CuPdNb (space group #107) was studied in DFT (r2SCAN), where its small-sphere absorption in water over the 400–700 nm range equals 16 μm²/μm³ and its small-sphere absorption in water over the 700–1350 nm range equals 3.5 μm²/μm³. Within DFT (r2SCAN), In₄Pd (space group #139) is found to have a mean interband ε″ (800–2500 nm) of 38.